We ran r2SCAN with semicore states on an O atom (bonded to 2 In and 1 Ga at 1.90 to 2.42 Å) in non-crystalline InGaZnO₄ formed by cooling at 270 kelvin per picosecond (pristine structure from quench run 3) (remark: such values missed their lab check; a learned potential made the glass; the sign means little, as η is near 1) and found that its ¹⁷O NMR quadrupolar coupling parameter C_Q is -3.93 MHz.